| formula | system | functional | remark | result |
|---|---|---|---|---|
| Ni vacancy on Al/Ni-terminated D513 Ni2Al3(11-20) | ideal cut | r2SCAN | not checked against measurements; a lower path may exist; this ideal face wouldn't be stable in equilibrium | Vineyard attempt frequency (along [001]) 130 THz; magnitude of the saddle's imaginary frequency (along [001]) 3.2 THz |
| Li vacancy on Li-terminated L12 Al3Li(100) | top atoms shifted to the lowest form found in the cut's own cell | r2SCAN | not checked against measurements; its lowest form is Al vacancy plus Al on Li's site; this form of the face wouldn't be stable in equilibrium | Vineyard attempt frequency 62 THz; magnitude of the saddle's imaginary frequency 2.6 THz |
| Rh surface vacancy at the fcc Rh (100) surface | ideal cut | r2SCAN | not checked against measurements; may include the magnetism of the slab's underside; uses lower magnetic states in which it wasn't relaxed | Vineyard attempt frequency 92 THz; magnitude of the saddle's imaginary frequency 1.8 THz |
| extra Pd atom adsorbed on the terminating Pd/Si layer of Fe2P-type Pd2Si(0001) | ideal cut, lowest-energy termination | r2SCAN | not checked against measurements; the vibrations may not be converged with the k-points; the crystal distorts easily, so it may depend on the cell; may be far off, as the crystal is nearly unstable | Vineyard attempt frequency 1.5 THz |
| rhodium vacancy defect at the (111)-oriented surface of CsCl-type RhAl terminated by aluminum atoms | ideal cut, lowest-energy termination | r2SCAN | not checked against measurements; this ideal face wouldn't be stable in equilibrium | Vineyard attempt frequency 9.3 THz; magnitude of the saddle's imaginary frequency 2.6 THz |
| adatom of silicon on the MnP-type IrSi(010) surface terminated by both Ir and Si atoms | ideal cut | r2SCAN | not checked against measurements; the perfect crystal would probably distort at 0 K; this ideal face wouldn't be stable in equilibrium; the crystal distorts easily, so it may depend on the cell | Vineyard attempt frequency (across [100]) 7.4 THz; magnitude of the saddle's imaginary frequency (across [100]) 4.7 THz |
| the Ru vacancy on Al-terminated CsCl-type RuAl(111) | ideal cut, lowest-energy termination | r2SCAN | not checked against measurements; this ideal face wouldn't be stable in equilibrium; uses lower magnetic states in which it wasn't relaxed | Vineyard attempt frequency 4.3 THz; magnitude of the saddle's imaginary frequency 2.6 THz |
| silicon vacancy defect at the (010)-oriented surface of CrB-type YSi terminated by yttrium atoms | ideal cut, lowest-energy termination | r2SCAN | not checked against measurements; uses lower magnetic states in which it wasn't relaxed; this ideal face wouldn't be stable in equilibrium | Vineyard attempt frequency (across [001]) 33 THz; magnitude of the saddle's imaginary frequency (across [001]) 2.6 THz |